Computed values

We ran BEEF-vdW on Y2WCo2 in Immm and found that its density of states within about 0.2 eV of the Fermi level is 0.914 states/eV per atom.
We ran vdW-DF on MoNbCSi in R3m (at 3 GPa) and found that its density of states within about 0.2 eV of the Fermi level is 0.868 states/eV per atom and its mean Fermi velocity is 3.471 10⁵ m/s.
We ran N12 on Ba3In2Bi4 in C2/m and found that its density of states within about 0.2 eV of the Fermi level is 0.193 states/eV per atom.
We ran r2SCAN on Pt7Cu in Fm-3m (+2% biaxial strain in the (001) plane) and found that its density of states within about 0.2 eV of the Fermi level is 1.229 states/eV per atom, its energy relative to the unstrained cell is 9.260 meV/atom and its mean in-plane stress, positive in tension is 4.811 GPa.
When MgSn2Sb2 in Cmc2_1 is calculated with r2SCAN-L, the density of states within about 0.2 eV of the Fermi level is 0.267 states/eV per atom.
We ran SG4 on Y3Au2Cd3 in P-62m (remark: doubtful) and found that its density of states within about 0.2 eV of the Fermi level is 0.813 states/eV per atom.
We ran LDA on V5Cr4 in I4/mmm and found that its density of states within about 0.2 eV of the Fermi level is 0.950 states/eV per atom.
We ran LDA (VWN) on UCuSn in P6_3/mmc (+3% biaxial strain in the (0001) plane) and found that its density of states within about 0.2 eV of the Fermi level is 1.423 states/eV per atom, its spin polarisation near the Fermi level is 37.69 % and its largest spin moment on one atom is 2.029 μB.
We ran OFR2 on Sc3Zn4Si2 in P-62m and found that its density of states within about 0.2 eV of the Fermi level is 0.354 states/eV per atom.
When BaPtGe2 in R-3m is calculated with HSE06, the density of states within about 0.2 eV of the Fermi level is 0.279 states/eV per atom and the mean Fermi velocity is 8.001 10⁵ m/s.
We ran r2SCAN on Pt2Ru2GeSi3 in Pm (on the lattice of Pt2Ni2GeSi3) and found that its density of states within about 0.2 eV of the Fermi level is 0.546 states/eV per atom.
We ran r2SCAN on Mo3SiC in Cmcm and found that its density of states within about 0.2 eV of the Fermi level is 0.641 states/eV per atom.